r²SCAN run on ZrTaSb(001) surface (I4/mmm) finished: r²SCAN adsorption energy of H = 0.20 eV, DFT-r2SCAN OH adsorption energy = -1.285 eV, difference in adsorption energy (H minus OH) at the r2SCAN level = 1.49 eV
r²SCAN run on MnNiSi2(100) surface (P2_1) finished: r²SCAN adsorption energy of H = -0.24 eV, DFT-r2SCAN CH3 adsorption energy = 0.11 eV, difference in adsorption energy (H minus CH3) at the r2SCAN level = -0.35 eV
r²SCAN run on SrIr(0001) surface (R-3m) finished: r²SCAN adsorption energy of H = -0.562 eV, DFT-r2SCAN CO adsorption energy = -0.86 eV, difference in adsorption energy (H minus CO) at the r2SCAN level = 0.30 eV
r²SCAN run on BaIrF6(11-20) surface (R-3) finished: r²SCAN adsorption energy of H = -0.697 eV
r²SCAN run on CuAu7(111) surface (Fm-3m) finished: r²SCAN adsorption energy of H = -0.02 eV, DFT-r2SCAN OOH adsorption energy = 3.631 eV, difference in adsorption energy (H minus OOH) at the r2SCAN level = -3.65 eV
r²SCAN run on Pt2Sb3Te(0001) surface (P-3m1) finished: r²SCAN adsorption energy of H = 0.27 eV, r²SCAN adsorption energy of O = 1.46 eV, r2SCAN adsorption energy of H relative to that of O = -1.19 eV
r²SCAN run on KCu9Si4(001) surface (I4/mcm) finished: r²SCAN adsorption energy of H = -0.38 eV, r²SCAN adsorption energy of O = -0.41 eV, r2SCAN adsorption energy of H relative to that of O = 0.03 eV
r²SCAN run on LaNiAsO(102) surface (P4/nmm), slab: large finished: r²SCAN adsorption energy of H = 0.03 eV, r²SCAN adsorption energy of S = -0.882 eV, r2SCAN adsorption energy of H relative to that of S = 0.91 eV
r²SCAN run on TiMoN2(001) surface (Pmmn) finished: r²SCAN adsorption energy of H = -0.64 eV, r²SCAN adsorption energy of N = -0.92 eV, r2SCAN adsorption energy of H relative to that of N = 0.275 eV
r²SCAN run on D019 Ti3Ga(0001) surface (P6_3/mmc) finished: r²SCAN adsorption energy of H = -1.43 eV, r²SCAN adsorption energy of S = -3.57 eV, r2SCAN adsorption energy of H relative to that of S = 2.14 eV
r²SCAN run on Ta5GaSn2 (I4/mcm) (remark: −0.89 eV on another face) finished: r²SCAN adsorption energy of H = -1.392 eV
r²SCAN run on Mn12Ge5(141) surface (I4/m), slab: large finished: r²SCAN adsorption energy of H = -0.73 eV, r²SCAN adsorption energy of N = -0.86 eV, r2SCAN adsorption energy of H relative to that of N = 0.129 eV
r²SCAN run on Rh3Si7 (Im-3m) finished: r²SCAN adsorption energy of H = -0.542 eV
r²SCAN run on Tm4Pt3 (R-3), (3-2-12) surface finished: r²SCAN adsorption energy of H = -1.07 eV, DFT-r2SCAN CO adsorption energy = -2.507 eV, difference in adsorption energy (H minus CO) at the r2SCAN level = 1.44 eV
r²SCAN run on DyNiSn4(130) surface (Cmmm) finished: r²SCAN adsorption energy of H = -0.21 eV, r²SCAN adsorption energy of O = -1.52 eV, r2SCAN adsorption energy of H relative to that of O = 1.32 eV
r²SCAN run on Hf2Ta2Al3 (P6/mmm) (remark: −0.98 eV and −1.27 eV on other faces) finished: r²SCAN adsorption energy of H = -1.21 eV
r²SCAN run on TiMoB(010) surface (Cmcm) finished: r²SCAN adsorption energy of H = -0.81 eV, DFT-r2SCAN OH adsorption energy = -1.865 eV, difference in adsorption energy (H minus OH) at the r2SCAN level = 1.06 eV
r²SCAN run on MnFe2Co3(10-12) surface (P-3m1), slab: large finished: r²SCAN adsorption energy of H = -0.84 eV, r²SCAN adsorption energy of S = -2.66 eV, r2SCAN adsorption energy of H relative to that of S = 1.82 eV
r²SCAN run on Hf5ZrN6 (C2/m), slab: large finished: r²SCAN adsorption energy of H = -0.74 eV
r²SCAN run on Co2FeSi (Fm-3m), (110) surface finished: r²SCAN adsorption energy of H = -0.76 eV, r²SCAN adsorption energy of N = -0.40 eV, r2SCAN adsorption energy of H relative to that of N = -0.37 eV
r²SCAN run on Zr2ZnN(150) surface (Cmcm) finished: r²SCAN adsorption energy of H = -0.824 eV
r²SCAN run on BiCu3Ni4O12 (Im-3), (110) surface finished: r²SCAN adsorption energy of H = -2.19 eV
r²SCAN run on ScZn2Ge2(151) surface (Cmcm) finished: r²SCAN adsorption energy of H = -0.108 eV, DFT-r2SCAN CO adsorption energy = -0.93 eV, difference in adsorption energy (H minus CO) at the r2SCAN level = 0.83 eV
r²SCAN run on stannite-type Cu2HgSnSe4(001) surface finished: r²SCAN adsorption energy of H = 0.819 eV